Simulation summary

crystal	system	method	remark	result
pair of (001) TiN electrodes separated by amorphous HfO₂ and amorphous SiO₂ (stack enriched in O by 1.7 atoms/nm²)	Ti atom (bonded to 5 N at 2.00 to 2.14 Å and 1 H at 2.22 Å; bonded to the added H; in the electrode's outer plane against the amorphous HfO2) at H on O's site (2.1 Å into the amorphous HfO2 from the electrode's outer plane) in a stack	PBEsol ΔSCF on r2SCAN geometries	atoms' shifts narrowly missed their lab check; one small model of the interface	binding energy of the titanium 2p3/2 core level from the Fermi energy, calibrated using one experimental line 455.58 eV; shift in the titanium 2p binding energy from its average in the interior of the electrode in the structure without the defect 0.00 eV; Ti 2p core-level shift in the initial-state approximation, relative to the average for atoms inside the electrode in the absence of the defect 0.03 eV; Ti 2p final-state shift vs. the mean peak position in the electrode interior in the absence of the defect -0.03 eV
gaseous MoCl2(OMe)⁺	triplet, cation of: dichloro(methoxo)molybdenum	ωB97X-D3(BJ)	-	E_ZPE 1.212 eV; lowest vibrational frequency in the harmonic approximation 38 cm-1; highest normal-mode frequency (harmonic) 3218 cm-1
gas-phase reaction SiH2Me2 + HF → SiH2MeF + CH4	-	CCSD(T)//PBE0-D3(BJ)	-	enthalpy change of the reaction at 298 K -138.8 kJ mol⁻¹
a-Si₃N₄ with 4.3 NH₂/nm² and 4.3 NH/nm²	reaction N-H* + TiBr4 → N-TiBr3* + HBr, A = 1.16 nm² per cell	r2SCAN+rVV10	this method missed its lab check on barriers; its edge-sharing tetrahedra may be unusually reactive; one patch of a glass that a learned potential made; the saddle may be that of another motion; the slab has a lower form	apparent activation energy relative to the separated reactants -0.49 eV
OH-terminated amorphous SiO₂ (4.1 OH nm⁻²)	reaction O-H* + MoOCl4 → O-MoOCl3* + HCl at a full inhibitor layer of trimethoxy(propyl)silane (bound by Si(nPr)(OMe)3 + H* → SiC5H13O2* + CH4O; 2.8 per nm²), A = 1.45 nm² per cell	r2SCAN+rVV10	not checked against measurements; one patch of a glass that a learned potential made; the slab has a lower form	apparent activation energy relative to the separated reactants 2.42 eV; activation barrier from the adsorbed state 2.95 eV; change in transition-state energy due to the inhibitor (inhibited − uninhibited, most favorable site on each) 2.86 eV; final-state energy with products adsorbed, relative to reactants at infinite separation 2.00 eV; overall energy change of reaction from isolated reactants to isolated products 1.21 eV
gaseous InMe(SMe)	name: (methanethiolato)(methyl)indium	ωB97M-V//ωB97X-D3(BJ)	-	In 5s contribution to the orbital occupied by the extra electron at the optimized anion geometry 34 %; In 5p contribution to the orbital occupied by the extra electron at the optimized anion geometry 28 %; C 2p contribution to the orbital occupied by the extra electron at the optimized anion geometry 16 %; S 3p contribution to the orbital occupied by the extra electron at the optimized anion geometry 11 %; excess-electron orbital weight outside the occupied free-atom shells (relaxed anion) 6 %; r.m.s. radius of the attached electron's orbital in the geometry-optimised anion 2.3 Å
(100) 180° DW in the tetragonal phase of PbTi₀.₆₆₇Zr₀.₃₃₃O₃	one randomly generated configuration with 180 sites	r2SCAN+rVV10	not checked against measurements; the walls aren't all flat	γDW 150 mJ/m²
C solute at the fcc Cu Σ3 (112)[11̄0] STGB	interstitial segregant, 6.39 atoms/nm² of boundary	r²SCAN	the solute changed the boundary's structure	shortest C-Cu contact 2.00 Å; net atomic charge of the C solute from Bader analysis -0.92 e; increase in normal expansion over the pure, solute-free grain boundary 0.32 Å
Si(001)-(2×1):H with a single P atom directly beneath the reaction site	reaction SiH2(g) + H* → SiH3* (insertion in a surface bond) at a surface Si atom, A = 2.36 nm² per surface cell	RPBE//r2SCAN+rVV10	not checked against measurements; a structure isn't fully relaxed	reaction energy relative to the separated reactants -2.41 eV
a-Al₂O₃/a-In₃GaZn₂O₈ stack	Al atom (bonded to 6 O at 1.82 to 2.16 Å; 4.1 Å into the amorphous Al2O3 from the interface) in a stack	HSE06	one small model of the interface	ground-state Al partial charge from intrinsic atomic orbitals 1.30 e
an isolated pair of neutral Ba and Os atoms	lowest electronic state found, relative to the separate atoms	scalar-relativistic PBE0	not checked against measurements; lacks spin-orbit coupling, which matters here	pair potential V(r) at r = 2 Å -0.589 eV; pair potential V(r) at r = 2.2 Å -2.093 eV
amorphous In-Ga-Zn-O (In:Ga:Zn = 2:1:2)	O atom (bonded to 3 In and 1 Ga; 2.80 Å from the defect) at interstitial H (charge -1; as a hydroxyl; nearest metals Ga at 2.3 Å, In at 2.4 Å, In at 2.6 Å, Zn at 2.7 Å and In at 2.9 Å)	LAK on r2SCAN geometries	such values missed their lab check; a learned potential made the glass; metals trap two of the electrons, and in HSE06 such forms are almost never as stable as charge +1	¹⁷O NMR quadrupolar coupling parameter C_Q -2.55 MHz